According to LAK + Landauer transport, the Mo-doped Σ3 (112)[1-10] symmetric tilt grain boundary of fcc Ir (occupying Ir lattice sites, 2.76 solutes per nm²) (remark: the same calculation in r2SCAN missed its lab check on pure metals' clean boundaries; the solute hardly binds there; the solute's site lies off the boundary plane; may not be converged) has an impurity-induced excess boundary resistance (resistance × area) of 0.075 fΩ m², a resistance-area product of 0.678 fΩ m², an electron reflection coefficient R (mean) of 57.2 % and a G/A (Landauer) of 0.8436 ×10¹⁵ S/m².

According to HSE06 on r2SCAN geometries, a Zn atom (bonded to 4 O; 3.18 Å from the defect) at an O vacancy holding one H (charge -1; as H on metal; the missing O was bonded to 1 Ga and 3 Zn; nearest metals Ga at 1.8 Å, Zn at 2.1 Å, Zn at 2.2 Å, Zn at 2.8 Å and Zn at 3.2 Å) in amorphous Ga-Zn-O with Ga:Zn = 1:2 (remark: such values missed their lab check; a learned potential made the glass; metals trap two of the electrons, and in HSE06 such forms are almost never as stable as charge +1) has a C_Q(⁶⁷Zn) of -19.9 MHz.

According to PBEsol, a single Pt adatom on 1.5% biaxially tensile-strained Rh(111) has a shortest distance to an Rh atom at the most stable adsorption site of 2.53 Å, a height above the topmost atom of the clean surface at the most stable adsorption site of 1.99 Å, a Bader charge in the most favourable adsorption site of -0.22 e, an adatom local spin magnetic moment, magnitude, by Hirshfeld analysis at the energetically most favourable site of 0.00 Bohr magnetons and a ΔE(hcp − fcc) of 0.038 eV.

According to rev-vdW-DF2, Zr(CH₃CH(CH₂)CH₃)Br₃* ⟶ ZrBr₃* + CH₃CH(CH₂)CH₃* over the Al termination of D023-type ZrAl₃(110) (remark: this method puts whole depositions too far uphill) has a ΔE_rxn (species adsorbed separately) of 0.31 eV.

According to r2SCAN, an In atom (bonded to 6 O; 3.77 Å from the defect) at an O vacancy holding one H (charge -1; as H on metal; the missing O was bonded to 1 In, 1 Ga and 2 Zn; nearest metals Ga at 1.8 Å, Zn at 1.8 Å, In at 2.4 Å, Zn at 2.4 Å and Ga at 2.6 Å) in a-InGaZnO (In:Ga:Zn = 3:2:1) (remark: such values missed their lab check, which had only other elements; a learned potential made the glass; it may ionize in a larger cell; metals trap two of the electrons, and in HSE06 such forms are almost never as stable as charge +1) has a ¹¹⁵In C_Q of 256 MHz and a quadrupolar asymmetry parameter η_Q of 0.81.

According to rev-vdW-DF2, Ru(acac)3 adsorbed on Ru(10-15) precovered with 5.9 NH per nm² (1.69 nm² cell, acac: acetylacetonate) (remark: this method missed its lab check on clean surfaces; the layer rearranges into a higher form than its reference, and a lower one may exist; the search may have missed a lower arrangement of the layer) has a ΔE_ads (negative for stable adsorption) of -2.52 eV and a shift in adsorption energy vs. the clean surface (positive if weaker) of 3.08 eV.

At the r2SCAN+rVV10 level, the reaction NH3 → NH2* + H* (dissociative adsorption) on clean r-TiO₂(110) (lateral cell area of 1.15 nm²) (remark: sensitive to the slab's thickness) shows a formed H-O bond length in the final state (FS) of 0.99 Å and a formed N-Ti bond length in the final state (FS) of 1.92 Å.

According to HSE06, In on Si's site near the interface of pseudomorphic Si0.75Ge0.25 on Si(001) (2.0 Å into the Si from interface 1, Si coordination 4) (remark: one site in one model) has a spin-only total magnetic moment of the supercell, charge state 0 of 1 Bohr magnetons, a distance from the In atom to its nearest bonded neighbor, Si, in the 0 charge state of 2.514 Å, an IAO partial charge on In (charge state 0) of -0.06 e and a maximum on-site spin moment from Hirshfeld partitioning, on Si, charge state 0 of 0.10 Bohr magnetons.

At the r2SCAN level, a Mg–Ta defect pair (MgHf–TaHf) in HfZrO₄ (hafnium zirconate) in Pc (polar orthorhombic phase, Hf and Zr in alternate (001) planes, charge -1, atom: O with 1 Ta at 1.87 Å, 1 Zr at 2.22 Å and 1 Mg at 2.28 Å, 1.9 Å from the defect) shows a ground-state Bader charge of O of -1.24 e and a Bader charge difference Δq of O (defective minus pristine crystal) of 0.08 e.

According to PBEsol on HSE06 geometries, a Ti–H defect pair (Ti_{Hf}–Hᵢ) in ferroelectric orthorhombic hafnium dioxide (charge -3, spin 1, about C1 symmetry, nucleus: Ti with 7 O at 2.18 to 2.41 Å, part of the defect and with the most spin) (remark: transition-metal guests' couplings missed their lab check; the electron may be partly the host's own; the orbital term is left out, and may be large) has a dipolar hyperfine constant T for ⁴⁷Ti (A∥ = a_iso + 2T) of -2.15 MHz.

At the r2SCAN on HSE06 geometries level, Au replacing Si (AuSi) in 3C-carborundum (3C polytype, charge +2, spin 1/2, about C3v symmetry, nucleus: Au with 4 C at 2.09 to 2.10 Å, part of the defect, 2.1 Å from the atom with the most spin) (remark: transition-metal guests' couplings missed their lab check; the orbital term is left out, and may be large) shows a ¹⁹⁷Au Fermi contact term a_iso of -69.3 MHz and a ¹⁹⁷Au anisotropic hyperfine coupling b (A_∥ = a + 2b) of 22.1 MHz.

At the LAK on r2SCAN geometries level, cubic BN (F-43m) with C on 6.25% of the N sites (5.3×10²¹ cm⁻³) (periodic array of neutral dopants, at the undoped r2SCAN lattice, no spin-orbit coupling) (remark: not checked against measurements) shows a Bloch spectral weight of the unfolded band at the Fermi level E_F of 65 %, a fraction of the band's weight on carbon at the Fermi surface of 18 % and a fraction of the band on the replaced host atom prior to doping, at the Fermi surface of 5.1 %.

According to HSE06, Ge on Al's site next to Zr on Al's site in α-Al2O3 in R-3c (charge -1, spin 1/2, about C3 symmetry, nucleus: Ge with 3 O at 2.00 to 2.01 Å, part of the defect and with the most spin) (remark: the isotropic part lacks core polarization) has an a_iso(⁷³Ge) of -199 MHz and an anisotropic ⁷³Ge hyperfine coupling constant b (A∥ = a + 2b) of -27.0 MHz.

According to r2SCAN, an O atom (bonded to 2 In and 2 Zn; 3.04 Å from the defect) at an O vacancy with one H 2.0 Å away (charge -1; as H on metal; the missing O was bonded to 3 In and 1 Zn; the metals nearest to the vacant site are Zn at 1.5 Å, In at 2.0 Å, In at 2.3 Å, In at 2.8 Å and In at 3.0 Å) in amorphous In-Zn-O with In:Zn = 1:1 (remark: such values missed their lab check; a learned potential made the glass; it may ionize in a larger cell; metals trap two of the electrons, and in HSE06 such forms are almost never as stable as charge +1) has an electric quadrupole coupling constant C_Q of the O-17 nucleus of 2.80 MHz and a quadrupolar asymmetry parameter η_Q of 0.83.

At the HSE06 level, interstitial O near the interface of amorphous HfO2 on amorphous InGa3Zn2O8 (1.1 Å into the amorphous InGa3Zn2O8 from interface 1, bonded to 1 Hf + 1 O at charge +2, bonded to 1 Ga + 1 Hf + 1 In at charge -2) (remark: one site in one model; this method missed its lab check) shows an isotropic hyperfine coupling constant A_iso of the 17O nucleus with the most spin density, charge state +1 of -44.1 MHz.

According to r2SCAN+rVV10, the reaction Al(CH3)3(g) → Al(CH3)2* + CH3* (dissociative adsorption; Al(CH3)2 goes to the N rest atom and CH3 to the Al adatom) at an adatom and the nearest rest atom (bare Al and bare N) on clean AlN(000-1) surface with aluminum adatoms in a (2×2) arrangement (lateral cell area of 1.00 nm²) (remark: not checked against measurements; other bonds change too) has a reaction energy ΔE, separated reactants → product of -5.52 eV.